When the recoil ejection of Si(OH) from the surface of OH-bearing amorphous SiO2, rearranged (COM kick to Si(OH) along the outward normal, 3 Si-O bonds to slab, group's Si at depth 1.69 Å from topmost atom, A_cell = 1.45 nm², T = 0 K) is calculated with r2SCAN molecular dynamics (remark: not checked against measurements; a weaker kick sends it skimming sideways, and might free it in the end; a learned potential made the glass; the threshold for a recoil of one of its atoms alone could be quite different), the Eth for recoil ejection is 25.0 eV and the Eth(recoil)/E_removal(frozen atoms) is 1.60.